## zinc-blende AlAs in F-43m, Mn on Al's site
HSE06 hybrid DFT results
remark: less sure for a partly filled d or f shell; a charge may not be stable; this method missed its lab check
(+/0) CTL above the VBM: 0.04 eV
(+/0) CTL below the CBM: 2.05 eV

## α-quartz SiO2, palladium dopant on a silicon site (Pd_Si), N↑ − N↓ equivalent to 1 μB at q = -1 and 0 μB at q = -2, higher-lying local minimum at q = -2
DD-r2SCAN results
remark: a lower state was found
(-/2-) CTL above the VBM: 6.72 eV
(-/2-) CTL below the CBM: 3.86 eV

## cubic SrTiO3 in Pm-3m, #221, interstitial hydrogen atom (H_i)
r2SCAN with HSE06 band edges + a hydrogenic model with r2SCAN's band mass results
remark: a lower state may be missing; the host's gap is unsure
(+/0) CTL above the VBM: 3.33 eV
(+/0) CTL below the CBM: 0.00 eV

## hexagonal La2O3 in P-3m1, #164, palladium dopant on a lanthanum site (Pd_La)
HSE06 hybrid DFT results
remark: less sure for a partly filled d or f shell; r2SCAN misplaces the host's 4f levels; the host's gap may be too narrow
(-/3-) CTL above the VBM: 3.23 eV
(-/3-) CTL below the CBM: 2.04 eV

## tetragonal PbTiO3 in P4mm, interstitial Cu
G0W0 from r2SCAN + r2SCAN relaxation energies results
remark: a lower state may be missing; less sure for a partly filled d or f shell; the host's gap is unsure; not converged with the cell's size; not checked against measurements
(3+/2+) CTL above the VBM: 0.56 eV
(2+/+) CTL above the VBM: 1.98 eV

## cross-layer V_Se–V_Se divacancy in free-standing monolayer 1T-ZrSe2
r2SCAN+rVV10 + spin-orbit coupling results
remark: a shallow level, mostly set by the cell's size; depends on the cell's size; an unsure charge correction; such values missed their lab check
(2+/+) CTL above the VBM: 0.28 eV
(2+/+) CTL below the CBM: 0.41 eV
absolute (+2/+1) transition level (vacuum level = 0): -5.56 eV

## C in Fd-3m, interstitial Au
HSE06 hybrid DFT results
remark: a lower state may be missing; not converged with the cell's size; spin-orbit coupling matters here, and is left out; less sure for a partly filled d or f shell; the host's gap may be too narrow; the guest may have taken a host atom's site; this method missed its lab check
(2+/+) CTL above the VBM: 0.37 eV
(2+/+) CTL below the CBM: 4.92 eV

## O at an interstitial site in amorphous In-Zn oxide (In:Zn = 5:1 at. ratio), average over sites
r2SCAN meta-GGA results
remark: a learned potential made the glass; not checked against measurements, and a related check on crystals missed
(0/2-) CTL above the VBM: 0.54 eV

## Se-substitutional W in freestanding ML 2H-WSe2
r2SCAN+rVV10 results
remark: such values missed their lab check
(0/-) CTL above the VBM: 1.27 eV
(0/-) CTL below the CBM: 0.43 eV
absolute (0/-1) transition level (vacuum level = 0): -4.07 eV

## 4H-SiC in P63mc, #186, complex of a silicon monovacancy and a silicon monovacancy (V_Si–V_Si), on two quasi-cubic Si lattice sites, total spin moment 2 μB in the 0 charge state and 3 μB in the -1 charge state
HSE06 hybrid DFT results
remark: the same atoms are lower as another defect; the spin is unsure; may be a broken-symmetry spin state
(0/-) CTL above the VBM: 1.69 eV
(0/-) CTL below the CBM: 1.45 eV

## extra Cd atom in organosilicate glass (SiCOH), CH2 bridge fraction 25%, mean over the most stable site of each cell
HSE06 on r2SCAN geometries results
remark: not checked against measurements; the glass is a bond-switching model
(2+/+) CTL above the VBM: 1.51 eV
(+/0) CTL above the VBM: 1.83 eV

## monoclinic HfO2 in P21/c, #14, interstitial copper atom (Cu_i)
G0W0 from r2SCAN + r2SCAN relaxation energies results
remark: a lower state may be missing; less sure for a partly filled d or f shell; the host's gap may be too narrow; not converged with the cell's size; not checked against measurements
(3+/2+) CTL above the VBM: 0.84 eV
(2+/+) CTL above the VBM: 2.46 eV
(+/-) CTL above the VBM: 5.03 eV